## Ag3Hf (P4/nmm, tetragonal)
r2SCAN results
shear modulus: 32.3 GPa
elastic modulus: 87.6 GPa
Poisson ratio: 0.36
crystallographic density D_x: 11.2 g/cm3
bulk modulus B: 103 GPa
universal anisotropy: 2.4

## C4H6O4 (P21/c)
r²SCAN+rVV10 results
shear modulus: 13.4 GPa
elastic modulus: 33.9 GPa
Poisson ratio: 0.27
crystallographic density D_x: 1.74 g/cm3
bulk modulus B: 17.7 GPa
universal anisotropy: 8.3

## CaIrAl5 (P4/mmm)
r2SCAN results
shear modulus: 68.6 GPa
elastic modulus: 165 GPa
Poisson ratio: 0.20
crystallographic density D_x: 4.79 g/cm3
bulk modulus B: 92.2 GPa
universal anisotropy: 0.31

## CuRhTi6 (I4/mmm, tetragonal)
r2SCAN results
shear modulus: 59.3 GPa
elastic modulus: 156 GPa
Poisson ratio: 0.31
crystallographic density D_x: 6.00 g/cm3
bulk modulus B: 138 GPa
universal anisotropy: 1.1

## GaSiTa3 (Cmmm, orthorhombic)
r2SCAN results
shear modulus: 127 GPa
elastic modulus: 318 GPa
Poisson ratio: 0.25
crystallographic density D_x: 13.3 g/cm3
bulk modulus B: 212 GPa
universal anisotropy: 0.16

## RhSbTb (Pnma, orthorhombic)
r2SCAN results
shear modulus: 45.1 GPa
elastic modulus: 120 GPa
Poisson ratio: 0.33
crystallographic density D_x: 9.99 g/cm3
bulk modulus B: 118 GPa
universal anisotropy: 0.39

## Ta2WMo (P4/mmm)
r2SCAN results
shear modulus: 76.5 GPa
elastic modulus: 208 GPa
Poisson ratio: 0.36
crystallographic density D_x: 15.9 g/cm3
bulk modulus B: 249 GPa
universal anisotropy: 0.29

## MgPd2Zr2 (P4_2/mnm, tetragonal)
r2SCAN results
shear modulus: 39.2 GPa
elastic modulus: 106 GPa
Poisson ratio: 0.36
crystallographic density D_x: 7.22 g/cm3
bulk modulus B: 122 GPa
universal anisotropy: 0.42